{"compound": "fourth intermediate in the aqueous oxidation of the Ge-Sn bond of GeF3-SnH3 (a cluster model of GeSn) by H2O2", "system": "3 further explicit waters, etchant at 1 mol/L, multistep oxidation; at this point: with the bond broken and nothing in its place", "method": "B3LYP-D4/C-PCM", "r(Ge–Sn_leaving) [Å]": 5.887}
{"compound": "transition state in the aqueous oxidation of the Ge-Sn bond of GeH2(OH)-SnH3 (a cluster model of GeSn) by HO2⁻", "system": "3 further explicit waters, etchant at 1 mol/L, one-step oxidation; at this point: Ge-O forms, Sn-O forms, Ge-Sn breaks, O-O breaks and H transfer", "method": "B3LYP-D4/C-PCM", "r(Ge–Sn_leaving) [Å]": 2.838, "modulus of the imaginary frequency ωi [cm⁻¹]": 439, "r(Ge–O, forming) [Å]": 1.908, "angle of the bond being formed to the leaving-group bond [°]": 66}
{"compound": "GeH3-SnH3 cluster model of GeSn in the second intermediate state of germanium–tin bond scission by HF2⁻ in water", "system": "3 further explicit waters, etchant at 1 mol/L, direct path with no adduct; at this point: with the bond broken and a new group on the center", "method": "B3LYP-D4/C-PCM", "r(Ge–Sn_leaving) [Å]": 6.063}
{"compound": "first transition state in the aqueous oxidation of the Ge-Sn bond of Ge(OH)3-SnH3 (a cluster model of GeSn) by H2O2", "system": "3 further explicit waters, etchant at 1 mol/L, multistep oxidation; at this point: Ge-O forms and 3 H transfers", "method": "B3LYP-D4/C-PCM", "r(Ge–Sn_leaving) [Å]": 2.632, "modulus of the imaginary frequency ωi [cm⁻¹]": 594, "r(Ge–O, forming) [Å]": 2.098, "angle of the bond being formed to the leaving-group bond [°]": 88}
{"compound": "first intermediate for Ge-Sn bond breaking with aqueous OH⁻ as the etching species (GeSn represented by the GeF3-SnH3 cluster)", "system": "3 further explicit waters, etchant at 1 mol/L, associative path; at this point: adduct", "method": "B3LYP-D4/C-PCM", "r(Ge–Sn_leaving) [Å]": 2.620, "new Ge–O bond length [Å]": 1.819, "∠(new bond, bond to LG) [°]": 129}
{"compound": "first intermediate for Ge-Sn bond breaking with aqueous HF2⁻ as the etching species (GeSn represented by the Ge(OH)3-SnH3 cluster)", "system": "3 further explicit waters, etchant at 1 mol/L, associative path; at this point: adduct", "method": "B3LYP-D4/C-PCM", "r(Ge–Sn_leaving) [Å]": 2.617, "new Ge–F bond length [Å]": 1.954, "∠(new bond, bond to LG) [°]": 90}
{"compound": "the fifth transition state in the aqueous cleavage of the Ge-Sn bond of GeF3-SnH3 (a cluster model of GeSn) by HF", "system": "3 further explicit waters, etchant at 1 mol/L, associative path; at this point: H transfer", "method": "B3LYP-D4/C-PCM", "r(Ge–Sn_leaving) [Å]": 5.250, "modulus of the imaginary frequency ωi [cm⁻¹]": 1208}
{"compound": "the intermediate in the aqueous cleavage of the Ge-Sn bond of GeH3-SnH3 (a cluster model of GeSn) by HF", "system": "3 further explicit waters, etchant at 1 mol/L, direct path with no adduct; at this point: with the bond broken and a new group on the center", "method": "B3LYP-D4/C-PCM", "r(Ge–Sn_leaving) [Å]": 3.628, "new Ge–F bond length [Å]": 2.016, "∠(new bond, bond to LG) [°]": 170}
{"compound": "the third transition state in the aqueous cleavage of the Ge-Sn bond of GeF3-SnH3 (a cluster model of GeSn) by F⁻", "system": "3 further explicit waters, etchant at 1 mol/L, associative path; at this point: Ge-Sn breaks", "method": "B3LYP-D4/C-PCM", "r(Ge–Sn_leaving) [Å]": 3.995, "modulus of the imaginary frequency ωi [cm⁻¹]": 50}
{"compound": "fourth transition state in the aqueous cleavage of the Ge-Sn bond of Ge(OH)3-SnH3 (a cluster model of GeSn) by HF2⁻", "system": "3 further explicit waters, etchant at 1 mol/L, associative path; at this point: 2 H transfers", "method": "B3LYP-D4/C-PCM", "r(Ge–Sn_leaving) [Å]": 5.361, "modulus of the imaginary frequency ωi [cm⁻¹]": 1305}
{"compound": "first transition structure for hydrolytic scission of the Ge-Sn bond of Ge(OH)3-SnH3, a molecular model of GeSn, in water", "system": "3 further explicit waters, in pure water, associative path; at this point: Ge-O forms and 2 H transfers", "method": "B3LYP-D4/C-PCM", "r(Ge–Sn_leaving) [Å]": 2.632, "modulus of the imaginary frequency ωi [cm⁻¹]": 745, "r(Ge–O, forming) [Å]": 2.013, "angle of the bond being formed to the leaving-group bond [°]": 92}
{"compound": "fourth transition state in the aqueous cleavage of the Ge-Sn bond of GeF3-SnH3 (a cluster model of GeSn) by OH⁻", "system": "3 further explicit waters, etchant at 1 mol/L, associative path; at this point: H transfer", "method": "B3LYP-D4/C-PCM", "r(Ge–Sn_leaving) [Å]": 4.464, "modulus of the imaginary frequency ωi [cm⁻¹]": 1317}